{"compound": "monoclinic Ga₂ZnPoTe₃", "space_group": "Cm, no. 8", "method": "HSE06", "calculated band-gap energy [eV]": 0.97}
{"compound": "(1 1 0) cubic RhKCs₂Cl₆ surface", "space_group": "Fm3̄m, no. 225", "system": "7.4 Å film", "method": "LDA", "calculated band-gap energy [eV]": 1.48}